crystal  symmetry  theory  highest infrared-active longitudinal optical mode frequency [cm^-1]
CAs2O5  P1  r2SCAN and r2SCAN+rVV10  1716